- Zr3GeO in Cmcm, no. 63: r2SCAN+rVV10 volume per atom 16.6 Å^3/atom
- Pb23FeSn8Te32 (lead iron tin telluride) in Cm, no. 8: r2SCAN+rVV10 E_form -0.41 eV per atom